Simulation summary

## orthorhombic ordered Ge0.1Si0.9 (No. 55), non-spin-polarized
HSE06 results
calculated band gap: 1.39 eV

## monoclinic InPSe2S2 (No. 4)
HSE06+D3 results
calculated band gap: 2.75 eV

## α-Ti2O3
HSE06 results
calculated band gap: 1.71 eV
lab value: band gap = 0.1 eV (corundum, approximate, low-temperature insulating phase)

## orthorhombic GaTi2N (No. 63)
revTPSS results
calculated band gap: 0.00 eV

## triclinic ReNbO6 (No. 2)
HSE06 results
calculated band gap: 2.40 eV

## NaCa(BF4)(SO4) (I-4m2)
HSE06 results
calculated band gap: 7.91 eV

## CaPtO3 (Cmcm), start: r²SCAN
GW (G0W0 from r2SCAN) results
calculated band gap: 3.04 eV

## monoclinic VLi2F6 (No. 12)
HSE06 results
calculated band gap: 3.27 eV